First-principles data

* KTl4Br5 [#71], Cl_Br (site 1 of 3), 1 in 15: HSE06 (remark: doubtful: it includes the strain energy of another functional's geometry) ΔE_sub -0.2 eV
* SrPtAs [P-6m2], (11-20) surface, 6.4 Å film: HSEsol electronic DOS in a window of about ±0.2 eV centered on the Fermi energy 0.680 states/eV per atom
* ScAl2Si2 [P-3m1]: rev-vdW-DF2 (remark: doubtful: it includes the strain energy of another functional's geometry) heat of formation -0.3 eV/atom
* Sn2GeSiO8 (100) [#44], 9.7 Å film: r2SCAN IP 7.5 eV
* MnFeCo2 [#119], Ni_Co (site 2 of 2), 10% Ni: PBEsol (remark: doubtful) electronic DOS in a window of about ±0.4 eV centered on the Fermi energy 1.183 states/eV per atom, spin polarisation near the Fermi level -22.71 %, M_tot per cell 6.625 μB, max. atomic spin moment ms 2.289 μB
* Ca2RhZn3, (10-10) film, about 9 Å thick (on the ordered crystal's own axes), with Ba for the outermost Ca: r2SCAN electronic DOS in a window of about ±0.2 eV centered on the Fermi energy 0.576 states/eV per atom
* Ti5Pd3 [#123]: SevenNet-0 (machine-learned potential) (remark: doubtful: it relaxed to a cell whose proportions differ from the given one's by over 8%) heat of formation -0.5 eV/atom
* ordered Zr0.25Ti0.75Pd3 [#164]: rev-vdW-DF2 (remark: doubtful: it includes the strain energy of another functional's geometry) heat of formation -0.7 eV/atom
* Cs2YbBr3Cl [#71]: r2SCAN elastic Debye temperature θD 134.8 K
* BiPO4 [Cmcm]: r2SCAN+D3(BJ)-ATM heat of formation -2.1 eV/atom; vs experiment: BiPO4 (monoclinic, P21/c): formation enthalpy -1173 kJ/mol
* Mn5FeCo6 (010) [#65], 11.9 Å film: HISS (remark: doubtful: it includes the strain energy of another functional's geometry) surface energy 1.0 J m-2
* Cr3Mn3O8 [C2/m], V substituting for Cr (site 1 of 2), 1 in 6: N12 (remark: not the ground state; doubtful: the moment doesn't fit the electron count, so bands are partly filled on this k-mesh) M_tot per cell 39.84 μB, max. atomic spin moment ms 4.275 μB